Calculated properties

α-cristobalite SiO2(101) with 4.9 single silanols per nm², reaction O-H* + BCl3 + MeNH2 → O-BCl2* + MeNH2·HCl (first ligand exchange), 1.63 nm² cell by r2SCAN+rVV10 => zero-point correction to the co-adsorption energy of both molecules before reaction 0.17 eV, ΔE_ZPE of reaction, separated products minus separated reactants 0.00 eV